{"compound": "Si(001)-(2×1):H at an in-plane strain of +3.0%", "system": "reaction Si3H8(g) + H* → SiH3* + Si2H6(g) (exchange with a surface group; the molecule's Si atom gives one of its own H atoms to the leaving group, and takes the surface's) at a surface Si atom, 2.51 nm² surface cell", "method": "ωB97M-V//r2SCAN+rVV10", "remark": "not checked against measurements", "reactant adsorption energy (negative if bound) [eV]": -0.64, "energy of reaction between isolated reactants and isolated products [eV]": -0.27, "reaction energy to the adsorbed product state, referenced to the separated reactants, before desorption [eV]": -0.62, "energy of desorption of the gaseous product [eV]": 0.35}
{"compound": "α-cristobalite SiO2(101) surface with 4.9 single silanol groups/nm²", "system": "reaction O-AlCl2* + OH → O-AlCl(OH)* + Cl (ligand's substitution by a radical; following O-H* + AlCl3 → O-AlCl2* + HCl; the grafted Al is bonded to one O and one OH of the surface), 1.63 nm² supercell", "method": "rev-vdW-DF2//r2SCAN+rVV10", "remark": "not checked against measurements; an electron probably moves on adsorption; the surface has already gained unpaired spins", "E_ads before reaction (negative = bound) [eV]": -1.37}